r2SCAN+D3(BJ)-ATM predicts that K2MgSnS4 in I-42m has a static dielectric constant ε0 of 7.5.
r2SCAN predicts that BaCdOPo in P63mc (+2.25% biaxial strain in the (10-10) plane, other dimensions held) (remark: doubtful) has a static dielectric constant ε0 of 14.2.
PBEsol gives Rb2TeCl6 in I4/m a static dielectric constant ε0 of 8.7.
PBEsol gives La2Hf2O5Se2 in I4/mmm a static dielectric constant ε0 of 16.0.
PBEsol gives K2SnF6 in P-31m a static dielectric constant ε0 of 5.2.
PBEsol gives BaMgO2 in P4/nmm a static dielectric constant ε0 of 22.3.
r2SCAN predicts that In4SnO8 in C2/m (-1.6% uniaxial strain along [001]) has a static dielectric constant ε0 of 10.2.
PBEsol gives KCu2BiCl6 in R-3 a static dielectric constant ε0 of 9.5.
r2SCAN gives Mg2AgGaSe4 in I-42m (+2.25% shear strain between [100] and [001]) a static dielectric constant ε0 of 8.0.
r2SCAN predicts that alpha-quartz GeO2 has a static dielectric constant ε0 of 5.9. Measurements on GeO2 (phase not stated) find a static permittivity of 7.44 (in the basal plane, 298 K, infrared).
PBEsol gives GaAl2P3 in Imm2 (+1% uniaxial strain along [100]) a static dielectric constant ε0 of 11.3.
r2SCAN predicts that anti-K2NiF4-type Ca4Bi2O (+3% shear strain between [100] and [001]) has a static dielectric constant ε0 of 33.5.
r2SCAN gives BaSrSn2N4 in I-4 (+1% uniaxial strain along [110]) a static dielectric constant ε0 of 16.2.
PBEsol predicts that K2CaCd2Te4 in C2/m (remark: doubtful) has a static dielectric constant ε0 of 12.5.
PBEsol predicts that BaPtSO6 in P312 has a static dielectric constant ε0 of 10.8.
PBEsol predicts that Cu2Al2SeSTe2 in C2 (+3% uniaxial strain along [010]) (remark: doubtful) has a static dielectric constant ε0 of 11.2.
r2SCAN predicts that Mg2GaPN4 in Pmn21 (-0.8% biaxial strain in the (001) plane) has a static dielectric constant ε0 of 8.5.
PBEsol gives LuCoH6 in R-3m (+0.75% biaxial strain in the (0001) plane) a static dielectric constant ε0 of 50.2.
r2SCAN predicts that Co4P4SeS3 in R3 (+1.2% biaxial strain in the (10-10) plane) has a static dielectric constant ε0 of 21.4.
r2SCAN gives Ga4Al2P3As3 in P-4m2 (+1.5% uniaxial strain along [100]) a static dielectric constant ε0 of 11.6.
PBEsol predicts that ScIn3O6 in R3 (on the lattice of YIn3O6) has a static dielectric constant ε0 of 17.5.
r2SCAN+D3(BJ)-ATM gives AlGaSe5 in I-4 (at 1.5 GPa) a static dielectric constant ε0 of 21.1.
PBEsol gives La5NaS8 in I-4 a static dielectric constant ε0 of 19.8.
r2SCAN predicts that Zn3PI3 in Pm has a static dielectric constant ε0 of 9.0.